Simulation summary

We ran r2SCAN on HSE06 geometries on a complex of substitutional calcium on the aluminum site and substitutional titanium on the aluminum site in wurtzite aluminum nitride (charge +1, spin 1/2, about C1 symmetry, nucleus: N with 4 Al at 1.85 to 1.90 Å, 2.79 Å from the atom with the most spin) (remark: in a test radical the isotropic part was over 25% off the all-electron value) and found that its isotropic hyperfine parameter A_iso of ¹⁴N is 4.21 MHz and its ¹⁴N anisotropic hyperfine constant b (A∥ = a + 2b) is 3.29 MHz.
We ran DD-PBE0 on HSE06 geometries on Sc on Ga's site next to Zn on Ga's site in wurtzite GaN (space group P63mc) (charge 0, spin 1/2, about Cs symmetry, nucleus: N with 3 Ga at 1.95 Å and 1 Zn at 2.22 Å, with the most spin) and found that its isotropic hyperfine parameter A_iso of ¹⁴N is 19.0 MHz, its ¹⁴N anisotropic hyperfine constant b (A∥ = a + 2b) is 24.8 MHz, its ¹⁴N nuclear quadrupole coupling constant is 3.32 MHz and its Voronoi atomic spin population ρ is 0.512 electrons.
When a complex of substitutional carbon on the nitrogen site and substitutional oxygen on the nitrogen site in hexagonal boron nitride (at the measured lattice, charge +1, spin 1/2, about Cs symmetry, nucleus: N with 3 B at 1.42 to 1.46 Å, 2.52 Å from the atom with the most spin) is calculated with DD-PBE0 on HSE06 geometries, the isotropic hyperfine parameter A_iso of ¹⁴N is 0.89 MHz, the ¹⁴N anisotropic hyperfine constant b (A∥ = a + 2b) is 1.47 MHz, the ¹⁴N nuclear quadrupole coupling constant is -0.54 MHz and the Voronoi atomic spin population ρ is 0.027 electrons.